Simulation summary

r2SCAN+rVV10 run on AgSc2AlO5 (P3m1) finished: ΔHf = -2.84 eV/atom
HSE06 run on rhombohedral BaBi2HfO6 (R3) finished: ΔHf = -2.22 eV/atom
MACE-MPA-0 (machine-learned potential) run on Lu3NiAl3Ge2 (P-62m) finished: ΔHf = -0.75 eV/atom
AM05 run on Ti4CrPt3 (P4/mmm) (remark: doubtful: it includes the strain energy of another functional's geometry) finished: ΔHf = -0.67 eV/atom
RPA@r2SCAN run on tetragonal ordered CoGa0.2Al0.8 (P4/mmm) finished: ΔHf = -0.45 eV/atom
MACE-MPA-0 (machine-learned potential) run on CrPt5 (P4/mmm) finished: ΔHf = -0.13 eV/atom
BEEF-vdW run on monoclinic Ga4Sb3PS4 (Cm) (remark: doubtful: it includes the strain energy of another functional's geometry) finished: ΔHf = -0.38 eV/atom
PBEsol run on orthorhombic Zr2TaNbGe2 (Immm) finished: ΔHf = -0.74 eV/atom
r2SCAN+rVV10 run on cubic LiLuRhSb (F-43m) finished: ΔHf = -0.91 eV/atom
SevenNet-l3i5 (machine-learned potential) run on PuCl3 (P63/mmc) finished: ΔHf = -1.84 eV/atom; vs measured: PuCl3 (P63/m): formation enthalpy -229.8 kcal/mol (298 K)
PBEsol run on tetragonal Ba2CoLiN (P4/mmm) finished: ΔHf = -0.27 eV/atom
LDA run on InGaAl4As4P2 (Cm) finished: ΔHf = -0.42 eV/atom
HSE06 run on orthorhombic BaScAuTe3 (Cmcm) finished: ΔHf = -1.32 eV/atom
r²SCAN run on tetragonal NbVF6 (I4/mmm) (remark: doubtful: it includes the strain energy of another functional's geometry) finished: ΔHf = -3.20 eV/atom
PET-OMAD-S (machine-learned potential) run on monoclinic ordered Ag3Al0.5In1.5 (Cm) finished: ΔHf = -0.01 eV/atom
PET-OMat-S (machine-learned potential) run on trigonal Tl2Bi2Se5 (P-3m1) (remark: doubtful: it includes the strain energy of another functional's geometry) finished: ΔHf = -0.30 eV/atom
r2SCAN-L run on K2AcBiSe4 (P2/m) (remark: doubtful: it includes the strain energy of another functional's geometry) finished: ΔHf = -1.45 eV/atom
HSE06 run on Cd3Zn2STe4 (Cm) finished: ΔHf = -0.63 eV/atom
MACE-MPA-0 (machine-learned potential) run on rhombohedral Hf2Ni3Cu3 (R32) finished: ΔHf = -0.32 eV/atom
mBEEF run on UB2C (Pmma) (remark: doubtful: it includes the strain energy of another functional's geometry) finished: ΔHf = -0.26 eV/atom
OFR2 run on orthorhombic ZrRhPdAg (Pmmm) finished: ΔHf = -0.57 eV/atom
RPA@PBEsol run on NbMn2Ga (Fm-3m), spins ferromagnetic (remark: doubtful: it includes the strain energy of another functional's geometry) finished: ΔHf = -0.22 eV/atom
vdW-DF-cx run on Mn4Fe2GaSn (Pmmm) (remark: doubtful: it includes the strain energy of another functional's geometry) finished: ΔHf = 0.12 eV/atom
PBEsol run on monoclinic PbH4O2Br2 (C2/m) finished: ΔHf = -1.05 eV/atom